SnGe3O4, atomically thin sheet; LDA (remark: doubtful: it relaxed to a cell whose proportions differ from the given one's by over 8%); electron effective mass m*: 0.79 m_0